Computed values

vdW-DF2 predicts that a neutral O vacancy (4-fold site) in LiRuBi2O6 (space group P21/c) (40-atom cell, from the pure elements) (remark: not the ground state; doubtful: it includes the strain energy of another functional's geometry) has an E_form of 3.29 eV.